Simulation summary

Q: What does DFT (PBEsol) give for La2PSb in P4/mmm?
A: The formation energy is -1.3 eV per atom.

Q: What does hybrid DFT (HSE06) give for B2AsSb in P-4m2, #115?
A: The theoretical band gap is 1.4 eV.

Task: estimate the TASK result for Na3LiTe2 in P-4m2, #115.
Answer: theoretical smallest direct gap 4.609 eV

Task: estimate the WC result for M'-lutetium tantalate in P2/c, #13.
Answer: theoretical band gap 4.1 eV

Q: What does HSE03 give for CoPdSn4 in P4/mmm, #123 (remark: without LO-TO splitting)?
A: The highest zone-center phonon is 189 cm⁻¹.

Task: estimate the hybrid DFT (HSE06) result for RhPt4Au4 in I4/mmm.
Answer: theoretical band gap 0.0 eV

Task: estimate the DFT (PBEsol) result for BaMgAu2Sn in I-4m2.
Answer: formation energy -0.6 eV per atom

Task: estimate the hybrid DFT (HSE06) result for WAlS4 in Cmmm.
Answer: volume 19 Å³ per atom

Task: estimate the DFT (PBEsol) result for Zr3V2Zn in P4/mmm (remark: not the ground state; doubtful).
Answer: lowest optical phonon at the zone centre (negative if imaginary) 82.31 cm⁻¹

Q: What does DFT (r2SCAN) give for Be2HgZnS4 in Cm, #8 (keeping the Be2HgZnSe4 lattice)?
A: The theoretical smallest direct gap is 1.734 eV.

Task: estimate the DFT (PBEsol) result for BaYPd2Al4 in Amm2.
Answer: density of states within about 0.2 eV of the Fermi level 0.580 states/eV per atom, shear modulus (Hill average) 29.89 GPa, Young's modulus (Hill average) 77.94 GPa, Poisson's ratio (Hill average) 0.304, longitudinal speed of sound in a polycrystal 4.431 km/s and transverse speed of sound in a polycrystal 2.353 km/s

Task: estimate the PET-OMat-S (machine-learned potential) result for Sc3Zr3Ru3CuPt2 in Imm2, #44.
Answer: shear modulus (Hill average) 44.70 GPa, Young's modulus (Hill average) 121.7 GPa, highest zone-centre vibration of the computed cell 263.3 cm⁻¹, energy of mixing from ScZrRuPt and ScZrRuCu in the F-43m structure -7.789 meV/atom, Poisson's ratio (Hill average) 0.362 and longitudinal speed of sound in a polycrystal 4.733 km/s

Task: estimate the LAK result for TiMoNiAu in P4mm, #99.
Answer: volume 16 Å³ per atom

Q: What does PET-OMat-S (machine-learned potential) give for Nb2Ta3 in C2/m, #12 (remark: without LO-TO splitting)?
A: The highest zone-center phonon is 180 cm⁻¹.

Task: estimate the CHGNet 0.3.0 (machine-learned potential) result for fluorite-type nickel disilicide (-0.75% (110) biaxial strain).
Answer: lowest optical phonon at the zone centre (negative if imaginary) -167.3 cm⁻¹

Q: What does DFT-LDA give for HfSe in P63/mmc?
A: The formation energy is -1.2 eV per atom.

Q: What does HSE06+BSE give for glaserite-type K3LuV2O8 (remark: doubtful)?
A: The binding energy of the lowest direct exciton is 2.405 eV, the energy of the lowest bright exciton is 3.153 eV and the refractive index at 589 nm with excitons is 1.877.

Q: What does DFT (r2SCAN) give for Ta2ZrMoP4 in Pmm2, #25 (remark: doubtful)?
A: The phonon-limited resistivity at 300 K is 47 μΩ cm.

Q: What does DFT (r2SCAN) give for BaTiS3 (barium titanium sulfide) in C2/m, #12?
A: The lowest optical phonon at the zone centre (negative if imaginary) is -168.4 cm⁻¹.

Task: estimate the DFT (PBEsol) result for LuInSe2 in R3m, #160.
Answer: bulk modulus 43 GPa

Q: What does DFT (r2SCAN) give for CsSrH2F in P4/mmm, #123 (under 1 GPa pressure)?
A: The theoretical band gap is 3.1 eV.

Task: estimate the HSEsol result for TaMnRh2 in P4/mmm, #123 (remark: doubtful: it relaxed to a cell whose proportions differ from the given one's by over 8%).
Answer: density of states within about 0.4 eV of the Fermi level 0.345 states/eV per atom, spin polarisation near the Fermi level -70.27 %, highest zone-centre vibration of the computed cell 264.6 cm⁻¹ and largest spin moment on one atom 4.092 μB

Task: estimate the DFT (PBEsol) result for PtSiO3 in C2/m, #12.
Answer: electron effective mass 1.18 electron masses

Q: What does DFT (r2SCAN) give for Re3Si4 in I4/mmm, #139 (under 4 GPa pressure)?
A: The change in volume is -1.407 %.

Task: estimate the DFT (PBEsol) result for Ga7P4As3 in R3m, #160 (remark: doubtful).
Answer: mean electronic relative permittivity 11.82 and long-wavelength refractive index (mean over directions) 3.438

Task: estimate the DFT (PBEsol) result for Lu3Pd6Ag2Au in C2/m, #12.
Answer: volume 17 Å³ per atom

Q: What does DFT (r2SCAN) give for CaGa2SiN4 in I-42m, #121 (under 3 GPa pressure)?
A: The lattice constant a is 4.918 Å, the lattice constant c is 7.570 Å, the density is 4.783 g/cm³, the mean distance to the nearest neighbour is 1.865 Å, the shortest distance from Ga to its first shell of neighbours is 1.979 Å and the longest distance from Ga to its first shell of neighbours is 1.979 Å.

Q: What does DFT (r2SCAN) give for RbLiTl2BrCl3 in Pm, #6?
A: The electron effective mass is 0.84 electron masses.

Task: estimate the PET-MAD-S 1.6 (machine-learned potential) result for Sn5C3Si2 in Cm, #8.
Answer: volume 20 Å³ per atom

Task: estimate the DFT (PBEsol) result for Sn2SiGeO8 in I-4m2, #119.
Answer: formation energy -1.9 eV per atom

Task: estimate the MACE-MPA-0 (machine-learned potential) result for YZr3Al8 in R3m, #160 (remark: without LO-TO splitting).
Answer: highest zone-center phonon 405 cm⁻¹

Q: What does rVV10 give for Ge3InGaTe6 in R3m, #160?
A: The formation energy is -0.2 eV per atom.